β-Si3N4(0001) with 6.0 NH2 and 6.0 NH per nm², surface N atom (bonded to H and Si, and to Si of the adsorbate; donating an H bond to N; level with the adsorbate-free surface's top heavy atom) beside the adsorbed product of the step N-SiCl3* + H → N-SiCl2* + HCl (earlier: SiCl4 binds at N-H and loses Cl as HCl), coverage 0.67 per nm² by r2SCAN on r2SCAN+rVV10 geometries (remark: the product may have lower forms) → N Bader charge (ground state) -2.01 e, atoms-in-molecules (AIM) charge on N with the core vacancy present and its charge counted -1.61 e